Calculated properties

At the r²SCAN+rVV10 level, Mo3S2Se4 (space group P-3m1) shows a formation energy per atom of -0.59 eV atom⁻¹.
According to AM05, TaV2C3 (space group P-6m2) (remark: doubtful: it includes the strain energy of another functional's geometry) has a formation energy per atom of -0.12 eV atom⁻¹.
According to PBEsol, RhAsS (space group P2_13) has a formation energy per atom of -0.71 eV atom⁻¹.
At the WC level, InGa4PSb4 (space group R3m) shows a formation energy per atom of -0.09 eV atom⁻¹.